Ge-Ge bond-breaking attack of OH⁻(aq) on the Ge(GeH$_{3}$)(OH)$_{2}$-GeH$_{3}$ cluster model of germanium, 6 further explicit waters, etchant at 1 mol/L, associative path; r2SCAN-D4/SMD//B3LYP-D4 (remark: this method missed its lab check; the change with temperature is unreliable; ωB97M-V's barriers for Ge and SiGe are far above those from measured etch rates); log10 of the per-bond transition state theory rate in s⁻¹ at 80 °C in 1 M etchant 3.4
cubic diamond (carbon), nitrogen-boron pair ($\mathrm{N_{C}}$–$\mathrm{B_{C}}$), charge -1, spin 1/2, about Cs symmetry, nucleus: C with 3 C at 1.48 Å, with the most spin; r2SCAN on HSE06 geometries; net unpaired spin inside the atomic Voronoi polyhedron 0.517 electrons
bare Ni(111), ordered monolayer of the carboxylic acid C12H24O3 (R-COOH → RCOO* + ½ H2, R = 11-hydroxyundecyl), 5.5 molecules per nm², 2 per cell; optB88-vdW on rev-vdW-DF2 geometries (remark: this kind of calculation missed its lab check; such changes were mostly too negative; noisy by about 0.05 eV); change in work function after coating (Δφ) -1.63 eV
Ru(0001), with a full layer of H in fcc hollows, Al atom (bonded to 3 N, and to Ru of the surface) of intact adsorbed Al(NMe2)3, coverage 0.99 per nm²; RPBE ΔSCF on r2SCAN+rVV10 geometries (remark: not checked against measurements; a bond of the surface opens); core-level Al 2p3/2 binding-energy shift (relative to Al bonded to 3 N in gaseous Al(NMe2)3, after adding the adsorbate-free surface's work function) -0.91 eV
amorphous Ga-Zn oxide (Ga:Zn = 5:1), O atom (bonded to 2 Ga and 1 Zn; 2.76 Å from the defect) at an O vacancy with one H 2.8 Å away (charge -1; as H on metal; the missing O was bonded to 3 Ga; the metals nearest to the vacant site are Ga at 1.5 Å, Ga at 1.6 Å, Ga at 2.3 Å, Ga at 2.9 Å and Ga at 3.1 Å); LAK on r2SCAN geometries (remark: such values missed their lab check; a learned potential made the glass; metals trap two of the electrons); C_Q (e²qQ/h) of ¹⁷O 5.41 MHz
pristine Cu(111), band of the C-C stretch of CH bonded to two C and Cu (mixed with the C-C stretch of CH bonded to two C; the lower in wavenumber of 2 such; one mode per cell) at the reacting site after the step RuCp2 → Ru(C5H5)* + C5H5*, 0.9 nm² cell; rev-vdW-DF2 (remark: not checked against measurements; the product may have lower forms); infrared band strength per cell for out-of-plane polarisation 0.0 km/mol
bare Rh(111) surface, Cl atom (bonded to Si) of intact adsorbed SiMeCl3, coverage 1.01 per nm²; r2SCAN ΔSCF on r2SCAN+rVV10 geometries (remark: not checked against measurements; at best metastable, as a reacted form is lower; the hole is probably overscreened in this small cell; a charge-transfer final state, so the main line may lie higher); core-level Cl 2p3/2 binding-energy shift (relative to Cl bonded to Si in gaseous SiMeCl3, after adding the adsorbate-free surface's work function) -0.54 eV; final-state (screening) part of the Cl 2p3/2 shift (relative to Cl bonded to Si in gaseous SiMeCl3, after adding the adsorbate-free surface's work function) -1.66 eV
vacancy-compensated Ba-doped Pca2₁ Hf$_{0.5}$Zr$_{0.5}$O$_{2}$, Ba on 6.25% of cation sites and vacancies on 3.12% of O sites, (001) film at +2% biaxial strain, one quasi-random Hf15Zr15Ba2O62 cell, lowest unconstrained path found for polarization reversal in 32 formula units; HSE06 on r2SCAN+rVV10 geometries; computed band gap (at the transition state) 5.5 eV
TS2 for Si–N bond cleavage of Si(NHSiH$_{3}$)$_{2}$(NH$_{2}$)–NH$_{2}$ by OH⁻/N(CH$_{3}$)$_{4}$⁺ in water, a cluster model of Si₃N₄, 3 further explicit waters, etchant at 1 mol/L, its parts already together, associative path; at this point: H transfer; ωB97M-V/SMD//B3LYP-D4; Si-N Wiberg bond order (bond to the leaving group) 0.53; IAO partial charge of the central Si 1.70 e; charge of the departing N atom in the intrinsic atomic orbital basis -0.90 e
amorphous GaZnO_x (Ga/Zn = 1/1), O atom (of a hydroxyl; neighbours Ga at 1.86 Å (which has 4 O), Zn at 2.02 Å (4 O); H at 0.986 Å; 0.99 Å from the defect) at interstitial H (charge +1; as a hydroxyl; nearest metals Ga at 2.3 Å, Ga at 2.3 Å, Zn at 2.4 Å, Ga at 2.7 Å and Zn at 3.0 Å), 1 eV broadening, energy scale calibrated to ZnO's measured peak; LAK with a full core hole on r2SCAN geometries (remark: such values missed their lab check; a learned potential made the glass; includes a lasting rearrangement of the glass); photon energy at which the O K-edge absorption cross section first reaches 0.25 Mb 533.87 eV; absorption-weighted mean photon energy ⟨E⟩ at the O K edge from 528 to 548 eV 539.50 eV; position of the 1st of 2 absorption peaks at the O K edge 536.9 eV; energy of the 2nd of 2 maxima in the oxygen K-edge X-ray absorption spectrum 538.8 eV
first intermediate in the aqueous cleavage of the Si-O bond of Si(NH2)2(OH)-OSiH3 (a cluster model of silicon oxynitride) by HF2⁻ with NH4⁺, 3 further explicit waters, etchant at 1 mol/L, its parts already together, associative path; at this point: adduct; ωB97M-V/SMD//B3LYP-D4; Si-O Wiberg bond order (bond to the leaving group) 0.66; IAO partial charge of the central Si 1.85 e; charge of the departing O atom in the intrinsic atomic orbital basis -1.03 e; Wiberg bond order of the new Si–F bond 0.49
clean (-111) surface of monoclinic ZrO$_{2}$, ordered monolayer of the carboxylic acid C12H24O3 (R-COOH → RCOO* + H*, R = 11-hydroxyundecyl, H* on a surface anion), 4.51 molecules per nm², 2 per cell; rev-vdW-DF2 (remark: this kind of calculation missed its lab check); ML thickness (top atom of uncoated substrate to top atom of film, leaving out H) 12.9 Å
an interstitial O2 molecule in amorphous In-Ga-Zn oxide (In:Ga:Zn = 1:4:1), mean over sites beside voids, Fermi level at the conduction band minimum, against O2 gas; DD-PBE0 (remark: a learned potential made the glass; not checked against measurements, and a related check on crystals missed; without dispersion); formation energy of the defect in the 0 charge state 1.21 eV; formation energy of the defect in the -1 charge state -0.11 eV; formation energy of the defect in the -2 charge state -1.28 eV
La-doped polar orthorhombic HfO$_{2}$ (Pca2₁) with La on 12.5% of cation sites, compensating vacancies on 3.12% of O sites, and the dopants filling adjacent cation planes normal to b in turn, stress-free, Hf28La4O62 cell, uniform polarization reversal with the polar and spacer layers swapping roles; r2SCAN+rVV10 (remark: not checked against measurements); ΔE(reversed − initial), same dopant site occupancy 31.5 meV per formula unit; ferroelectric polarization P$_{s}$ along c, half of the total reversal 2P_s 40.5 μC/cm2
one H atom on free-standing monolayer h-BN with an O-substituted single B vacancy (its 3 rim atoms replaced by O); RPBE-D3(0) on r2SCAN+rVV10 geometries (remark: barely checked against measurements); atomic binding energy at the strongest binding site (free-atom reference, exothermic positive) 0.04 eV; E(adsorbed) − E(sheet) − ½E(H$_{2}$), deepest site 2.24 eV; lowest-energy-site energy relative to adsorption on the pristine layer 0.01 eV
NbAs (I41md), free-standing 0.69 nm thick (100) film, 4 atomic layers, with 2.4 O atoms/nm² adsorbed in an ordered layer on the top face; r2SCAN; relaxed interlayer distance between layers 1 and 2 from the top 1.674 Å; relaxed interlayer distance between layers 2 and 3 from the top 1.824 Å; relaxed interlayer distance between layers 3 and 4 from the top 1.630 Å
rutile SnO2 (P42/mnm), Cd on Sn's site, charge +1, spin 3/2, about C1 symmetry, nucleus: Sn with 6 O at 2.05 to 2.07 Å, 3.77 Å from the atom with the most spin, mean of 2 alike; DD-PBE0 on HSE06 geometries (remark: the isotropic part lacks core polarization); a$_{iso}$(¹¹⁹Sn) 48.0 MHz; anisotropic part (A∥ − a)/2 of the ¹¹⁹Sn hyperfine interaction -1.08 MHz
amorphous In-Ga oxide (In:Ga = 2:1), O atom (bonded to 3 In and 1 Ga at 1.86 to 2.50 Å), defect-free, quenched sample 4; LAK on r2SCAN geometries (remark: such values missed their lab check; a learned potential made the glass); C_Q (e²qQ/h) of ¹⁷O -3.09 MHz
HZO (Pc, No. 7), strontium incorporated on the hafnium sublattice ($\mathrm{Sr_{Hf}}$), polar orthorhombic phase, Hf and Zr in alternate (001) planes, charge 0, atom: Sr with 8 O at 2.34 to 2.88 Å, part of the defect; r2SCAN; ground-state partial charge on strontium from Bader analysis 1.61 e
a-In–Ga–Zn–O with cation ratio In:Ga:Zn = 2:1:1, O atom (neighbours Zn at 1.94 Å (which has 4 O), In at 2.05 Å (4 O), In at 2.12 Å (5 O); 2.82 Å from the defect) at an O vacancy with one H 3.2 Å away (charge 0; as H on metal; the missing O was bonded to 2 Ga and 1 Zn; the metals nearest to the vacant site are Ga at 1.8 Å, In at 1.9 Å, Zn at 1.9 Å, Ga at 3.2 Å and Ga at 3.3 Å); LAK on r2SCAN geometries (remark: a learned potential made the glass; this form is never the stable one in HSE06); s-orbital spin population in the atom's PAW sphere 0.008 electrons; p-electron spin moment of the atom within its PAW sphere 0.087 electrons
a-InGaZnO$_{4}$ (cooling rate 3 K/ps), O atom (neighbours Ga at 1.84 Å (which has 4 O), Ga at 1.85 Å (4 O), Zn at 2.06 Å (5 O); H at 2.27 Å; 2.27 Å from the defect) at an O vacancy with one H 2.9 Å away (charge -1; as H on metal; the missing O was bonded to 3 In; the metals nearest to the vacant site are In at 1.9 Å, In at 1.9 Å, In at 2.0 Å, Zn at 2.9 Å and Ga at 3.5 Å); LAK ΔSCF on r2SCAN geometries (remark: not checked against measurements; a learned potential made the glass; metals trap two of the electrons, and in HSE06 such forms are almost never as stable as charge +1; includes a lasting rearrangement of the glass; without the cell's charged background, about 0.2 eV higher per unit of positive charge); O 1s core-level binding energy shift relative to the O average in the defect-free film -0.10 eV
Ru diffusion along the Σ11 (113)[1-10] symmetric tilt grain boundary in fcc Ir; RPBE (remark: the same calculation in r2SCAN missed its lab check; not relaxed in its magnetic state); solute segregation energy from the preferred site in bulk iridium (negative for binding) 0.00 eV
Si–O bond cleavage in Si(OH)F$_{2}$-OSiH$_{3}$ (a cluster model of SiO$_{2}$) by OH⁻ in aqueous solution, 6 further explicit waters, etchant at 1 mol/L, an alternative to the lowest path found, associative path; r2SCAN-D4/SMD//B3LYP-D4 (remark: this method missed its lab check); Gibbs free energy of activation ΔG‡ at 25 °C for the greatest climb from the reactants or any previously reached minimum 52.4 kJ/mol
W on Hf's site near the interface of amorphous HfO2 on monolayer WSe2, 5.9 Å into the amorphous HfO2 from interface 1, at a site bonded to 7 O; TASK (remark: one site in one model; one charge is only metastable; not converged with the cell's size; the same calculation in HSE06 missed its lab check); E(0/-1) − E$_{v}$, 1L-WSe$_{2}$ 2.21 eV